ωB97M-V//ωB97X-D3(BJ) run on gas-phase dissociative electron attachment e⁻ + InMe2 → InMe + CH3⁻ (remark: not checked against measurements) finished: thermodynamic threshold (T = 0 K) = 1.06 eV
PBE0-D3(BJ)//ωB97X-D3(BJ) run on the gas-phase dissociative ionization e⁻ + SbCl3(OH2) → SbCl3 + H2O⁺ + 2 e⁻ (remark: not checked against measurements) finished: thermodynamic threshold (T = 0 K) = 12.71 eV